Simulation summary

alpha-Al2O3 (space group R-3c), interstitial Ir, net spin 1 μB at charge +2 and 0 μB at charge +1
functional: r²SCAN
remark: such values missed their lab check
emission width at 0 K (electron capture at charge +2): 0.61 eV
emission width at 0 K (hole capture at charge +1): 0.65 eV

sphalerite-type ZnO with Na and Ga occupying 25% and 25% of the cation sublattice, respectively, stress-free, one quasi-random Zn24Na12Ga12O48 cell
functional: GGA-PBEsol
remark: not checked against measurements
lattice constant a: 4.639 Å

the aqueous cleavage of the Ge-O bond of Ge(OH)F2-OGe(OH)3 (a cluster model of GeO2) by H3PO4, 3 further explicit waters, etchant at 1 mol/L, associative path
functional: PBE0-D3(BJ)/SMD//B3LYP-D4
remark: this method missed its lab check
Gibbs energy of the reactant complex relative to the separated reactants (25 °C): -2.9 kJ/mol
Gibbs energy of the first transition state relative to the separated reactants (Ge-O forms, 25 °C): 8.5 kJ/mol
Gibbs energy of the first intermediate relative to the separated reactants (adduct, 25 °C): -12.9 kJ/mol
Gibbs energy of the second transition state relative to the separated reactants (Ge-O forms, 25 °C): 6.8 kJ/mol
Gibbs energy of the second intermediate relative to the separated reactants (adduct, 25 °C): -6.2 kJ/mol
Gibbs energy of the third transition state relative to the separated reactants (H transfer, 25 °C): 4.6 kJ/mol

elementary step *CH3CHCH3 → *CH3CCH3 + *H on the Si/Ti-terminated (131) facet of TiSi2 (C54 structure, a < b < c)
functional: RPBE//rev-vdW-DF2
activation barrier from the adsorbed reactant: 0.95 eV

an O vacancy in amorphous In-Ga-Zn oxide (In:Ga:Zn = 1:3:6), mean over samples
functional: r2SCAN + transition-state theory
remark: a learned potential made the glass; not checked against measurements
log10 of the defect's diffusivity in cm²/s (charge +2, at 100 °C): -21.1
log10 of the defect's diffusivity in cm²/s (charge +2, at 200 °C): -17.0
log10 of the defect's diffusivity in cm²/s (charge +2, at 300 °C): -14.3
log10 of the defect's diffusivity in cm²/s (charge +2, at 400 °C): -12.4

CH3C(CH3)NH on Mo(321)
functional: RPBE//rev-vdW-DF2
remark: the same calculation in rev-vdW-DF2 missed its lab check on binding energies
harmonic free energy of adsorption at 10 Pa (200 °C): -0.08 eV
harmonic free energy of adsorption at 10 Pa (300 °C): 0.20 eV
harmonic free energy of adsorption at 10 Pa (400 °C): 0.47 eV

AlN(10-10), with one OH on each top Al and one H on each top N, after replacing 2.2 OH per nm² by Cl, 0.93 nm² cell
functional: HSE06//r2SCAN+rVV10
remark: the starting surface has a lower form
highest occupied level of the slab's upper half (relative to vacuum): -8.14 eV
lowest unoccupied level of the slab's upper half (relative to vacuum): -2.25 eV

SiGe (space group F-43m), recoiling Si atom, bonded to 4 Ge, 144-atom cell at 0 K, kicked along [1 1 0.17], 28° from pointing at a bonded neighbour, on a line that passes 0.5 Å from the Si atom 3.9 Å ahead, one trajectory after a recoil of 39.1 eV
functional: r2SCAN molecular dynamics
remark: may depend on the cell's size, as an interstitial ended nearer an image of its vacancy
number of vacant Ge sites left: 0.00
number of vacant Si sites left: 1
number of atoms left out of place (interstitial, shifted or on another element's site): 3
number of atoms that took a like atom's site: 1
final distance of the struck atom from its site: 6.8 Å

amorphous HfO2 surface with an OH density of 6.7 nm⁻², reaction O-H* + Ru(EtCp)2 → O-Ru(EtCp)* + EtCpH (Ru(EtCp)2 = bis(ethylcyclopentadienyl)ruthenium) at a full inhibitor layer of trimethoxy(propyl)silane (bound by Si(nPr)(OMe)3 + H* → SiC5H13O2* + CH4O; 2.5 per nm²), less one molecule per cell,, 1.19 nm² cell
functional: HSE06-D3(BJ)//r2SCAN+rVV10
remark: not checked against measurements; a surface atom is drawn up, over an unknown barrier; one patch of a glass that a learned potential made
reaction energy (from the separated reactants to the adsorbed products): 1.90 eV

the gas-phase dissociative electron attachment e⁻ + nBuOH → CH3CH2CH2CH2O⁻ + H, parent molecule: 1-butanol
functional: B2GP-PLYP-D3(BJ)//ωB97X-D3(BJ)
remark: not checked against measurements
thermochemical threshold energy at 0 K: 2.61 eV

a-Y2O3, reaction Y-O + H2O → Y-OH + H-O of one molecule with one Y-O bond, at one 2.18 Å bond picked as typical, with the attacked Y bonded to 6 O, and the leaving O to 5 Y at angles of 85°, 103°, 118° and 150° to the bond
functional: r2SCAN+rVV10
remark: this method missed its lab check on reaction energies; a learned potential made the glass; other bonds change too; the search is unsure in glasses with a metal; the molecule falls apart with no barrier; the attacked bond doesn't fully break
reaction energy (from the free gas and the empty glass, negative if favourable): -1.47 eV

L21 ScCu2Ga, r2SCAN structure
functional: GGA-PBEsol
mean Fermi velocity: 6.57 ×10⁵ m/s

m-HfO2 (space group P21/c) with substitutional Sc at 12.5% of cation sites and F at 6.25% of anion sites, stress-free, one quasi-random Hf28Sc4O60F4 cell
functional: GGA-PBEsol
remark: not checked against measurements
energy relative to the polar Pca21 phase: -59.1 meV per formula unit

amorphous Ga2O3, Ga atom (neighbours O at 1.89, 1.96, 2.04 and 2.07 Å; H at 1.52 Å; nearest metal Ga at 2.86 Å; 1.52 Å from the defect) at interstitial H (charge -1; as H on metal; nearest metals Ga at 1.5 Å, Ga at 2.9 Å, Ga at 2.9 Å, Ga at 3.0 Å and Ga at 3.3 Å)
functional: r2SCAN ΔSCF
remark: not checked against measurements; a learned potential made the glass; usually not the lowest form at this charge; without the cell's charged background, about 0.2 eV higher per unit of positive charge
core-level Ga 2p binding-energy shift (relative to its element's mean in the defect-free film): -0.83 eV

bixbyite indium oxide (space group Ia-3), Mn replacing In, on the 24d site with 6 O neighbours at a mean 2.19 Å
functional: DD-RSH-CAM
remark: less sure for a partly filled d or f shell; the carriers may be the host's own; a charge may not be stable; the host's gap may be too wide; this method missed its lab check
transition level above valence band (+4/+2): 1.04 eV
transition level below conduction band (+4/+2): 2.63 eV
transition level above valence band (+2/+1): 1.17 eV
transition level below conduction band (+2/+1): 2.50 eV

Si4O5N2 on Si(001), Si dangling bond (backed by three Si, a model of the Pb1 centre) with added OH near the interface, 1.1 Å into the Si from interface 2
functional: HSE
remark: one site in one model; the site was built around H, so may be tight; a lower structure may be missing; not checked against measurements
binding energy (positive if bound) relative to a free OH radical (charge 0 before and after): 4.11 eV
binding energy (positive if bound) relative to a free OH radical (Fermi level at the VBM of Si): 3.98 eV
binding energy (positive if bound) relative to a free OH radical (Fermi level at mid-gap of Si): 4.11 eV
binding energy (positive if bound) relative to a free OH radical (Fermi level at the CBM of Si): 4.11 eV

amorphous phase of In-Ga-Zn-O with 4:2:3 cation stoichiometry, In atom (bonded to 6 O; 2.46 Å from the defect) at an O vacancy holding one H (charge -1; as H on metal; the missing O was bonded to 2 In and 2 Zn; nearest metals Zn at 1.8 Å, Zn at 1.9 Å, In at 2.1 Å, In at 2.5 Å and Zn at 3.6 Å)
functional: r²SCAN
remark: such values missed their lab check, which had only other elements; a learned potential made the glass; it may ionize in a larger cell; metals trap two of the electrons, and in HSE06 such forms are almost never as stable as charge +1
quadrupole coupling C_Q of ¹¹⁵In: -284 MHz
field-gradient asymmetry η: 0.80

In_5/Gr, lowest form found, unreacted with the surface
functional: rev-vdW-DF2
remark: the same calculation in r2SCAN+rVV10 missed its lab check
binding energy per atom against isolated adatoms (positive if bound): 0.58 eV
energy to detach one atom as an isolated adatom: 0.87 eV
binding energy per atom against free atoms (positive if bound): 1.48 eV
energy to split into adsorbed clusters of 3 and 2 atoms: 1.75 eV

non-crystalline In-Ga oxide of metal composition In:Ga = 3:1, In atom (with a share of the trapped electrons; neighbours O at 2.07, 2.09, 2.09 and 2.31 Å; nearest metal Ga at 2.79 Å; 1.86 Å from the defect) at an O vacancy (charge 0; the missing O was bonded to 3 In and 1 Ga; nearest metals Ga at 1.6 Å, In at 1.9 Å, In at 2.4 Å, In at 2.5 Å and In at 3.7 Å)
functional: r²SCAN
remark: a learned potential made the glass
gain of s electrons in the atom's sphere (relative to the same atom without the defect): 0.05

decomposition of surface-bound HCOOH to surface-bound HCOO and H on Rh(111) with 6.0 coadsorbed Cl atoms per nm², 1.01 nm² cell
functional: RPBE//rev-vdW-DF2
reverse activation barrier from the separately adsorbed products: 0.60 eV
energy of the transition state less that on the clean surface, both relative to the gas: 0.40 eV

the aqueous cleavage of the Si-N bond of Si(NH2)2F-NHSiH3 (a cluster model of silicon nitride) by water, 2 further explicit waters, in pure water, associative path
functional: LC-ωPBE-D3(BJ)/SMD//B3LYP-D4
remark: this method missed its lab check; ωB97M-V's Si-N barriers are far below those from measured etch rates
Gibbs energy barrier at 25 °C (largest rise from the reactants or any minimum reached first): 62.5 kJ/mol
log10 of the Eyring rate per bond in s⁻¹ (25 °C, in pure water): 1.8

beta-Si3N4 (space group P63/m), O on N's site next to interstitial O, charge -1, Cs symmetry, atom: the defect's O with the shorter distance to its nearest Si, with 2 Si as neighbours
functional: r²SCAN
remark: the structure may be metastable in r2SCAN
bond angle Si-O-Si: 128 degrees

silicon-rich hydrogenated amorphous silicon nitride (SiN:H) with 13% H (modelled as Si52N56H16), reaction Si-H + H2O → Si-OH + H2 of one molecule with one Si-H bond, at one 1.48 Å bond picked as typical, with the attacked Si bonded to 1 H, 2 N and 1 Si, and the leaving H to 1 Si
functional: r2SCAN+rVV10
remark: this method missed its lab check on reaction energies; the glass is a bond-switching model
reaction energy (from the free gas and the empty glass, with the by-product removed to the gas, negative if favourable): -1.02 eV

aqueous cleavage of the Si-H bond of Si(SiH3)(NH2)(OH)-H (a cluster model of silicon with nitrogen) by water, 3 further explicit waters, in pure water, associative path
functional: ωB97M-V/SMD//B3LYP-D4
remark: this method missed its lab check; probably overstates the barrier, as another protonated group would leave first
gas-phase electronic part of the Gibbs energy barrier at 25 °C: 137.1 kJ/mol
continuum solvation part of the Gibbs energy barrier at 25 °C: -42.8 kJ/mol
zero-point part of the Gibbs energy barrier at 25 °C: -12.0 kJ/mol
thermal enthalpy part of the Gibbs energy barrier at 25 °C: -3.5 kJ/mol
entropic (-TΔS) part of the Gibbs energy barrier at 25 °C: 7.8 kJ/mol